C, 2D form, uniaxial strain εyy = +1%, y in-plane and ⊥ shortest lattice vector / DFT-PBE / lowest q = 0 optical phonon frequency ν_opt (minus sign if imaginary): 874.7 cm^-1
SnSi3C2Ge2 in Cmm2 / GFN1-xTB (tight binding) / lowest q = 0 optical phonon frequency ν_opt (minus sign if imaginary): 26.60 cm^-1
FePdNi2 in Pmm2 / EAM (force field) / lowest q = 0 optical phonon frequency ν_opt (minus sign if imaginary): 113.3 cm^-1
La2MoO6 in P-31m / DFT-PBEsol / lowest q = 0 optical phonon frequency ν_opt (minus sign if imaginary): -106.7 cm^-1 / average ε∞: 6.469 / directionally averaged long-wavelength refractive index: 2.543